[r2SCAN+rVV10] sodium strontium bromide (Na6SrBr8) [#225]: Br 4p electron count per atom (filled states) = 5.7, Br 4p-band center vs. VBM (occupied states) = -0.88 eV
[r2SCAN+rVV10 shifted to the HSE06 gap] Pa2SeBr8 [#12]: calculated onset–gap separation (E_onset − E_gap) = 0.00 eV, absorption threshold for vertical transitions at α = 10 μm⁻¹ = 2.11 eV, theoretical maximum power conversion efficiency of a 0.5 μm thick solar cell from direct absorption = 22.3 %